{"formula": "gas-phase oxidative addition CoCp(CO) + HCl → CoHCpCl(CO)", "xc": "CCSD(T)//ωB97X-D3(BJ)", "remark": "the same calculation in ωB97M-V missed its lab check on transition metals' reaction enthalpies; a large T1 diagnostic; a species has a lower, rearranged form", "reaction enthalpy at 298 K [kJ/mol]": -100.9}
{"formula": "wurtzite ZnO containing 33.3 at.% magnesium relative to total cations", "case": "(0001) film with ε_xx = ε_yy = -1% in the film plane, one Zn₃₂Mg₁₆O₄₈ SQS supercell, all dipoles reversed together via the layered hexagonal structure", "xc": "r²SCAN", "remark": "not checked against measurements", "switching barrier [meV per formula unit]": 261.8, "energy of the reversed state relative to the start, with the dopants left in place [meV per formula unit]": -0.1}
{"formula": "aqueous [VF4(H2O)2]⁻", "case": "octahedral, triplet", "xc": "B3LYP-D4/C-PCM with 12 explicit outer waters", "mean bond length from V to F [Å]": 1.932, "mean bond length from V to water [Å]": 2.091, "number of hydrogen bonds donated to the outer waters": 4, "number of hydrogen bonds accepted from the outer waters": 6}
{"formula": "phosphosilicate glass with one P to eight Si (modelled as Si32P4O74)", "case": "reaction P=O + H2O → P(OH)-OH of one molecule with one P=O bond, mean over 3 typical bonds", "xc": "rev-vdW-DF2 on r2SCAN+rVV10 geometries", "remark": "the same calculation in r2SCAN+rVV10 missed its lab check on reaction energies; the glass is a bond-switching model", "reaction energy (from the free gas and the empty glass, negative if favourable) [eV]": 0.37}
{"formula": "IGZO", "sg": "No. 10", "case": "Zr_Ga center, cation-ordered supercell, global-minimum configuration found per charge state", "xc": "HSE06", "remark": "not checked against measurements", "relaxation volume (charge +1, Fermi level at the valence band top) [Å³]": 12.0, "relaxation volume (charge +1, Fermi level at the conduction band bottom) [Å³]": 15.7, "slope of the formation energy with tensile biaxial strain in the (001) plane (charge +1, Fermi level at the valence band top) [meV/%]": 47, "slope of the formation energy with tensile strain under uniaxial stress along [100] (charge +1, Fermi level at the valence band top) [meV/%]": 17}
{"formula": "hexagonal wurtzite GaN", "case": "(0001) film, ε_xx = ε_yy = -3%, lowest unconstrained switching pathway found, 48 f.u. switched", "xc": "r²SCAN", "remark": "not checked against measurements", "switching barrier [meV per formula unit]": 140.0}
{"formula": "transformation of HCl plus In(OH)₂(NH₂)(H₂O) into NH₃ plus InCl(OH)₂(H₂O) under aqueous conditions", "case": "purely implicit solvation in pure water, undissociated molecules at 1 M", "xc": "PBE0-D3(BJ)/SMD//B3LYP-D4", "remark": "checked against only a few measurements", "Gibbs energy of reaction at 25 °C [kJ/mol]": -56.3}
{"formula": "TiN(100) (clean surface)", "case": "reaction Ru(C6H6)(chd) → Ru(chd)* + C6H6* (Ru(C6H6)(chd) = (benzene)(1,3-cyclohexadiene)ruthenium) at a full inhibitor layer of aniline (bound by aniline → C6H6N* + ½ H2; 4.5 per nm²), cell footprint 1.78 nm²", "xc": "optB88-vdW//r2SCAN+rVV10", "remark": "not checked against measurements; a structure isn't fully relaxed; from a constrained structure, not a true saddle", "transition-state energy (relative to the separated reactants) [eV]": 5.92, "activation barrier (from the adsorbed state) [eV]": 6.62, "shift of the transition-state energy by the inhibitor (inhibited less uninhibited surface, each at its best site) [eV]": 6.90}
{"formula": "the reaction RuOF* → RuO* + F* on Ru(0001) precovered with 5.9 I per nm²", "case": "1.02 nm² cell", "xc": "rev-vdW-DF2", "remark": "this method puts whole depositions too far uphill", "reaction energy (each species adsorbed separately) [eV]": -0.33}
{"formula": "TiO₂ in its rutile form", "case": "(110) film clamped to the lattice of SnO2, space group Ima2, the ideal rutile cell's axes a ≤ b", "xc": "LDA", "remark": "not checked against measurements; undoped rutile TiO2 comes out much too soft", "mean polar displacement of Ti along a [Å]": 0.000, "mean polar displacement of Ti along b [Å]": 0.000, "mean polar displacement of Ti along c [Å]": 0.297}
{"formula": "silicon vacancy (V_Si) in the vicinity of the Si(001)-Si₃N₄ interface", "case": "3.8 Å on the Si side of interface 2, site bonded to 4 Si atoms", "xc": "r²SCAN", "remark": "one site in one model; one charge is only metastable; includes a wider rearrangement of the stack; not converged with the cell's size; the same calculation in HSE06 missed its lab check", "transition level above valence band of Si (+1/0) [eV]": -0.20}
{"formula": "amorphous Ta₂O₅ with an areal OH density of 4.7 groups/nm²", "case": "reaction O-Hf(C5H5)(NMe2)2* + H2O → O-Hf(C5H5)(NMe2)(OH)* + HNMe2 (co-reactant's ligand exchange; following O-H* + HfCp(NMe2)3 → O-Hf(C5H5)(NMe2)2* + HNMe2; the grafted Hf is bonded to one O of the surface), cell cross-section 1.27 nm² parallel to the surface", "xc": "r2SCAN+rVV10", "remark": "this method missed its lab check on barriers; a higher saddle may lie on the way; a lower path may exist; one patch of a glass that a learned potential made; other bonds change too; the barrier may be largely the molecule's release from another site", "reverse barrier (from the adsorbed products) [eV]": 0.97, "overall barrier (largest rise from any state to a later one, desorption included) [eV]": 1.34}
{"formula": "monoclinic-phase HfO₂(1̄11) without adsorbates", "case": "one impact of a neutral 50 eV Ne atom, incident along the normal, aimed at a point 0.1 Å from the highest Hf atom, on a line that passes 1.69 Å from O at the top and 0.10 Å from Hf 0.9 Å below the top, slab at 0 K", "xc": "r2SCAN molecular dynamics", "remark": "not checked against measurements; the pseudopotentials make the closest collision's repulsion too high; one trajectory, not a mean", "number of the slab's bonds left broken (between the atoms that remain, after relaxing)": 0.00}
{"formula": "gas-phase DI channel e⁻ + ZnCl₂(NH₃) → 2e⁻ + ZnCl(NH₃)⁺ + Cl", "xc": "r2SCAN-D4//ωB97X-D3(BJ)", "remark": "not checked against measurements", "thermochemical threshold energy at 0 K [eV]": 10.82}
{"formula": "isolated neutral Cl–Br diatomic system", "case": "lowest electronic state found, relative to the separated-atom limit", "xc": "scalar-relativistic PBE0", "remark": "not checked against measurements", "interaction energy (1.8 Å apart) [eV]": -0.666, "interaction energy (2 Å apart) [eV]": -2.226}
{"formula": "amorphous In-Ga-Zn oxide (In:Ga:Zn = 4:2:3)", "case": "H atom (of a hydroxyl; nearest O at 0.971 and 2.50 Å; its O has Zn at 1.94 Å (which has 4 O), In at 2.15 Å (5 O)) at an O vacancy holding two H (charge +2; as one H on metal and a hydroxyl; the missing O was bonded to 1 In, 1 Ga and 2 Zn; nearest metals Ga at 1.8 Å, Zn at 2.1 Å, In at 2.5 Å, Zn at 2.9 Å and Zn at 3.5 Å)", "xc": "LAK on r2SCAN geometries", "remark": "such values missed their lab check, which had only other elements; a learned potential made the glass", "quadrupole coupling C_Q of ²H [MHz]": 0.291, "field-gradient asymmetry η": 0.04}